Simulation summary

Crystal  Case  Functional  Remark  Result
bare anatase TiO2(001) surface  etch step CF3I(g) → CF3 (on 1 O and 1 Ti) + I (on 1 Ti), with the surface's Ti-O parted (CF3I breaking its C-I bond), 1.28 nm² cell  ωB97M-V//r²SCAN+rVV10  not checked against measurements; the surface is metastable, as it has a lower form  adsorption energy E_ads prior to reaction, with negative values for exothermic adsorption -0.78 eV; reaction energy relative to the separated reactants -2.63 eV
α-cristobalite SiO2(101) with 4.9 single silanols per nm²  reaction Sn-O-H* + Sn(NMe2)4 → Sn-O-Sn(NMe2)3* + HNMe2 (next cycle's ligand exchange; following O-H* + SnCl4 → O-SnCl3* + HCl and then O-SnCl3* + H2O → O-SnCl2(OH)* + HCl and then O-SnCl2(OH)* + H2O → O-SnCl(OH)2* + HCl and then O-SnCl(OH)2* + H2O → O-Sn(OH)3* + HCl; the grafted Sn is bonded to one O and one OH of the surface), 1.63 nm² cell  r²SCAN+rVV10  not checked against measurements; the starting surface has a lower form  binding energy of the reactant to the surface (negative if bound) -2.19 eV; energy of reaction ΔEr (reactants and products both separated) -1.37 eV; reaction energy from separated reactants to separated products at the most favorable site found -1.61 eV; pre-desorption reaction energy E_rxn (vs. separated reactants) -2.79 eV; gaseous product desorption energy 1.42 eV
H-covered diamond(111) at 1 monolayer (H : top C = 1:1)  etch step (*C)3CH + HCl(g) → (*C)2CHCl + *CH (HCl breaking the C-C back bond), 0.88 nm² cell  HSE06-D3(BJ)//r²SCAN+rVV10  not checked against measurements  adsorption energy ΔE_ads of the unreacted species (more negative = more strongly bound) -0.16 eV
InN (0001) growth surface, 2×2, with N adatoms and H surface coverage  reaction Ga(CH3)3(g) + H* → Ga(CH3)2* + CH4(g) (exchange with a surface group; the molecule's C atom bonds to the surface group's H atom, and the rest of the molecule stays on the surface) at a surface N adatom, 1.30 nm² cell  RPBE//r²SCAN+rVV10  not checked against measurements  E_ads of the unreacted molecule (negative = bound) 0.44 eV; E_rxn (separated products vs. separated reactants) -0.55 eV; pre-desorption reaction energy, from separated reactants to adsorbed products -0.42 eV; product desorption energy -0.14 eV
clean Ge(001)-2×1  reaction H2Se(g) → SeH* + H* (dissociative adsorption) at neighbouring atoms of two dimers in one row (bare Ge and bare Ge), 2.56 nm² cell  r²SCAN+rVV10  not checked against measurements  E_ads of the unreacted molecule (negative = bound) -0.87 eV; reaction energy from separated reactants to product -1.72 eV
clean InAs(001)-(2×4)β2  reaction H2(g) → H* + H* (dissociative adsorption) at the two atoms of one dimer (bare As and bare As), the dimer is a top one, 2.96 nm² cell  r²SCAN+rVV10  not checked against measurements  E_ads of the unreacted molecule (negative = bound) -0.09 eV; reaction energy from separated reactants to product 0.76 eV
adsorbate-free InP(111)A in its (2×2) phase  reaction CBr4(g) → CBr3* + Br* (dissociative adsorption; CBr3 goes to the P atom and Br to the In atom) at two bonded surface atoms (bare In and bare P), 1.80 nm² cell  r²SCAN+rVV10  not checked against measurements  E_ads of the unreacted molecule (negative = bound) -0.61 eV; reaction energy from separated reactants to product -1.35 eV
bare Cu2O(111)  etch step SF4(g) → F (on 1 Cu) + SF3 (on 1 O), with the surface's Cu-Cu, Cu-Cu, Cu-Cu, Cu-Cu and Cu-Cu formed, and Cu-Cu, Cu-Cu, Cu-Cu, Cu-Cu and Cu-Cu parted (SF4 breaking its S-F bond), 1.24 nm² cell  HSE06-D3(BJ)//r²SCAN+rVV10  not checked against measurements; the reference surface relaxed to a lower form; the surface is metastable, as it has a lower form  adsorption energy ΔE_ads of the unreacted species (more negative = more strongly bound) -0.66 eV; product energy relative to the separated reactants -0.90 eV